First-principles data

At the DFT-r2SCAN level, an Al vacancy near the SiO2/polar-Al0.25Ga0.75N interfaces (1.4 Å into Al0.25Ga0.75N from interface 2, N-polarity (000-1) face of Al0.25Ga0.75N touching SiO2, 4 bonds to N) (remark: one site in one model; the defect moves or rebonds away from this site; includes a wider rearrangement of the stack; the same calculation in HSE06 missed its lab check) shows a transition level above valence band of Al0.25Ga0.75N (+1/0) of 1.46 eV and a transition level above valence band of Al0.25Ga0.75N (0/-1) of 0.98 eV.